When a Co substitutional on Si in β-SiC (3C polytype, charge -2, spin 3/2, about Td symmetry, nucleus: C with 4 Si at 1.87 to 1.90 Å, 3.61 Å from the atom with the most spin, mean of 12 alike) is calculated with HSE, the smallest-magnitude principal component of the carbon-13 HFC tensor is 0.47 MHz, the middle principal component of the carbon-13 HFC tensor (ordered by magnitude) is -0.50 MHz, the principal ¹³C hyperfine coupling constant of largest magnitude is -0.59 MHz and the part of the ¹³C hyperfine constant a_iso due to core-electron spin polarization is -0.09 MHz. When substitutional Ir in C (space group Fd3̄m) (charge 0, spin 1/2, about C3v symmetry, nucleus: C with 3 C at 1.49 to 1.52 Å and 1 Ir at 1.84 Å, 1.84 Å from the atom with the most spin, mean of 3 alike) is calculated with HSE, the smallest-magnitude principal component of the carbon-13 HFC tensor is -3.69 MHz, the middle principal component of the carbon-13 HFC tensor (ordered by magnitude) is -4.78 MHz, the principal ¹³C hyperfine coupling constant of largest magnitude is 5.29 MHz and the part of the ¹³C hyperfine constant a_iso due to core-electron spin polarization is -2.69 MHz.